Computed values

At the PBEsol level, a neutral Si vacancy (site 11 of 15) in SnSi15 [P3m1] (64-atom cell) shows a density of states within about 0.4 eV of the Fermi level of 0.110 states/eV per atom. According to r2SCAN, Nb₃VO₁₀ [P1] has a volume of 12 Å³ per atom. At the PBEsol level, Ru substituting for Fe (Ru(Fe)) (13-fold site) in Fe₄Co₂SnSi [P4̄m2] (substituted fraction x = 1/16) shows a density of states within about 0.4 eV of the Fermi level of 0.734 states/eV per atom, a spin polarisation near the Fermi level of -18.94 %, a net spin moment of the cell of 39.72 μB and a largest spin moment on one atom of 2.800 μB. According to optB88-vdW, Pd4Bi4TeSe3 [R3] has a formation energy of -0.3 eV per atom. According to PBEsol+DMFT, Ag substituting for Ni (Ag(Ni)) in FeNiAu₂ [P4mm] (substituted fraction x = 1/8) has a largest lasting moment of a d shell in the paramagnet of 2.578 μB and a largest instantaneous moment of a d shell of 2.764 μB. According to mBEEF, a (101)-oriented TaW₄Mo₅ surface [P4/mmm] (12.4 Å thick film) has a work function of 3.9 eV. According to WC, the (001) surface of RhNi4Cu4 [I4/mmm] (5.3 Å film) has a density of states within about 0.2 eV of the Fermi level of 1.320 states/eV per atom, a spin polarisation near the Fermi level of -61.30 % and a largest spin moment on one atom of 0.810 μB. At the vdW-DF-cx level, the (110) surface of Pt3Ag7 [Pmm2] (9.2 Å film) shows a work function of 4.9 eV.